compound & symmetry & case & functional & remark & total energy with respect to the P3m1 structure [meV per atom] \\
\hline
2H-silicon carbide & P6$_3$mc, no. 186 & started as wurtzite & GFN1-xTB (tight binding) & - & 22.90 \\
hexagonal SiGe & P6$_3$/mmc, no. 194 & - & r²SCAN & doubtful: it includes the strain energy of another functional's geometry & 440.6 \\
15R-zinc sulphide & - & - & Stillinger-Weber (force field) & - & -0.01 \\
hexagonal SnGe & P6$_3$mc, no. 186 & - & SevenNet-0 (machine-learned potential) & - & -17.46 \\
CuAu-ordered InGaSb2 & P-4m2 & - & LDA & doubtful: it includes the strain energy of another functional's geometry & -15.92 \\
tetragonal Zn$_2$SSe & P$\bar{4}$m2, no. 115 & - & Stillinger-Weber (force field) & - & -1.91 \\